Computed values

Formula, Symmetry, System, Theory, Remark, Result
lutetium silicide LuSi, "Cmcm, #63", N substituting for Si in an off-center position, DFT (r2SCAN), not checked against measurements, "defect formation energy relative to the lowest-energy N site at the Lu-rich limit where a native defect becomes spontaneous 0.00 eV; defect formation energy relative to the lowest-energy N site at the Si-rich limit where a native defect becomes spontaneous 2.67 eV; formation energy above that of the most favorable N site, for chemical potentials at the middle of their allowed range 0.89 eV"
pyrite-type CuTe2, -, structure optimized with r2SCAN, DFT (r2SCAN), -, "ρ₀ × λ, isotropic constant electron mean free path 20.1 ×10⁻¹⁶ Ω m²"
p(2×2) asymmetric-dimer model of clean Si(100), -, "one impact of a neutral 15 eV Ar atom, incident along the normal, aimed at a point 0.1 Å from the middle of the widest gap between the top atoms, on a line that passes 2.00 Å from Si 1.4 Å below the top and 0.10 Å from Si 2.7 Å below the top, slab at 0 K", r2SCAN molecular dynamics, "not checked against measurements; a longer run might end differently; one trajectory, not a mean", number of target bonds broken and not re-formed 0.00
zinc-blende BP, -, "chromium on the boron site (CrB), charge state +1, 2 unpaired electrons, free-carrier scattering neglected", PBEsol (partly with r2SCAN force constants) + T-matrix and Boltzmann transport, "the same calculation in r2SCAN missed its lab check on dopants that give free carriers; leaves out scattering by the defect's spin or reorientation; from a small supercell, whose images affect the defect strongly", defect density threshold for 10% suppression of κph at T = 300 K 1.2e+18 cm^-3; defect density threshold for 50% suppression of κph at T = 300 K 2.6e+19 cm^-3
gas-phase electron-impact dissociative ionization Mo(CO)5(PH3) + e⁻ → PH3⁺ + Mo(CO)5 + 2e⁻, -, -, r2SCAN-D4//ωB97X-D3(BJ), not checked against measurements, 0 K thermochemical limit for the reaction 11.06 eV
vapor-phase N2H4 addition to WOF4 producing W(NH2NH)(OH)F4, -, -, ωB97M-V//ωB97X-D3(BJ), not checked against measurements, activation enthalpy ΔH‡ at 298 K for the singlet pathway from isolated reactants 41.0 kJ/mol
potassium rhodium arsenide KRh2As2, "I4/mmm, #139", structure optimized with r2SCAN, DFT (r2SCAN), -, average carrier speed at the Fermi level 5.86 ×10⁵ m/s
In-for-Ta substitution in amorphous Ta50Si20N30, -, unweighted average over sites, DFT (r2SCAN), not checked against measurements; a learned potential made the glass; some hops end in hardly any well; sites were chosen for an easy hop of the host's atom, migration energy for exchange with a neighbouring Ta vacancy 0.68 eV; vacancy-hop activation energy relative to Ta self-diffusion (migration barrier difference minus binding energy) -1.64 eV